crystal, space group, method, remark, ΔHf [eV per atom]
Mg3Zn3S2Te4, P1, LDA, -, -0.74
MgScAgNi, F-43m, r²SCAN, -, -0.24
Ba3TiZr2O9, P-3m1, r²SCAN, -, -3.53
Ti4Nb3MoN4, I4mm, SevenNet-l3i5 (machine-learned potential), doubtful: it relaxed to a cell whose proportions differ from the given one's by over 8%, -1.08